| Compound | Space group | System | Theory | Electron affinity [eV] | lab value |
|---|---|---|---|---|---|
| In4AlAs2Sb3(11-20) slab | R3m | 9.0 Å thick layer | GGA-PBEsol | 4.05 | - |
| β-gallium selenide | P6_3/mmc | nanosheet, 3-layer | optB86b-vdW | 4.27 | GaSe (phase not stated): electron affinity 3.35 eV |
| HfZrS4(010) slab | P2_1/m | 5.6 Å thick layer | GGA-PBE | 4.24 | - |
| PbSnS2 | P21/m | sheet, 2 layers | DFT-LDA | 3.25 | - |
| cesium chloride | - | (110)-oriented slab, ~14 Å thick, outermost Cl replaced by Br | GGA-PBE | 1.20 | - |
| LiVO2(11-20) slab | R-3m | 8.3 Å thick layer | r²SCAN | 3.02 | - |
| ZrO2 | - | (100) film, about 9 Å thick | GGA-PBEsol | 2.13 | - |
| SrAgAs(11-20) slab | P6_3/mmc | 8.9 Å thick layer | DFT-LDA | 3.70 | - |
| rocksalt sodium iodide(110) slab | - | 6.8 Å thick layer | HSE | 2.17 | NaI (Fm-3m): electron affinity 1.5 eV |
| GaAlBAs3(11-20) slab | P3m1 | 7.7 Å thick layer | r²SCAN | 4.26 | - |
| indium arsenide | - | (110)-oriented slab, ~9 Å thick | HSE06@PBE | 3.87 | - |
| GaAl4Sb5 | R3m | (11-20) surface, 8.7 Å film | HSEsol | 3.95 | - |
| Al5InP3As3(010) slab | Cm | 17.9 Å thick layer | HSE06@PBE | 4.12 | - |
| Nb3N5(001) slab | Cmcm | 10.3 Å thick layer | GGA-PBE | 3.81 | - |
| InGa5N6 | P31m | (10-10) surface, 14.6 Å film | PW91 | 4.49 | - |
| arsenic telluride | C2/m | nanosheet, 3-layer | PBE+D3(BJ) | 4.23 | - |